Q: What does PBEsol on r²SCAN geometries give for Cu diffusion by exchange with a vacancy in cubic RhAl (Pm3̄m) (on Rh's site, paired with a vacancy of Rh) (remark: not checked against measurements)?
A: The impurity–vacancy binding energy (positive if attractive) is 0.07 eV.

Task: estimate the r2SCAN result for Na diffusion by exchange with a vacancy in cubic ScAl (Pm3̄m) (on Sc's site, paired with a vacancy of Sc) (remark: not checked against measurements).
Answer: impurity–vacancy binding energy (positive if attractive) 0.04 eV